DFT results

diffusion of the interstitial H along the coincidence interface of Al3Sc(111) with Ru(0001), 3:13 surface unit cells, twist angle 16.1°, in-plane strain in Ru of 2.7% and 2.7% / RPBE (remark: the same calculation in r2SCAN missed its lab check; an idealized interface) / ΔE_seg (reference: same defect in bulk Al3Sc, negative = segregation favored) -0.61 eV